[r²SCAN] MgTi6S12 in C2/m: ⟨q_Bader⟩(Mg) = 1.71 e, ⟨q_Bader⟩(Ti) = 1.82 e, ⟨q_Bader⟩(S) = -1.05 e
[r²SCAN] LaMg6Ga2 in P4/mmm: ⟨q_Bader⟩(La) = 1.39 e, ⟨q_Bader⟩(Mg) = 0.56 e, ⟨q_Bader⟩(Ga) = -2.38 e
[r²SCAN+rVV10] C6H14O2S2 in P-1: ⟨q_Bader⟩(C) = -0.12 e, ⟨q_Bader⟩(H) = 0.06 e, ⟨q_Bader⟩(O) = -1.35 e, ⟨q_Bader⟩(S) = 1.25 e
[r²SCAN+rVV10] AgBiGeTe3 in Imm2: ⟨q_Bader⟩(Ag) = 0.23 e, ⟨q_Bader⟩(Bi) = 0.75 e, ⟨q_Bader⟩(Ge) = 0.45 e, ⟨q_Bader⟩(Te) = -0.47 e
[r²SCAN] LaNiSn in C2/m: ⟨q_Bader⟩(La) = 1.36 e, ⟨q_Bader⟩(Ni) = -0.70 e, ⟨q_Bader⟩(Sn) = -0.66 e
[r²SCAN+rVV10] C8H3B2Br4MnO3 in P-1: ⟨q_Bader⟩(Mn) = 1.05 e, ⟨q_Bader⟩(H) = 0.12 e, ⟨q_Bader⟩(B) = 1.89 e, ⟨q_Bader⟩(C) = 0.10 e, ⟨q_Bader⟩(O) = -1.20 e, ⟨q_Bader⟩(Br) = -0.60 e
[r²SCAN] Ca4CePu3N8 in R-3m: ⟨q_Bader⟩(Ca) = 1.46 e, ⟨q_Bader⟩(Ce) = 1.95 e, ⟨q_Bader⟩(Pu) = 2.00 e, ⟨q_Bader⟩(N) = -1.72 e
[r²SCAN] AgW3O9F in Cc: ⟨q_Bader⟩(Ag) = 0.84 e, ⟨q_Bader⟩(W) = 3.17 e, ⟨q_Bader⟩(O) = -1.07 e, ⟨q_Bader⟩(F) = -0.72 e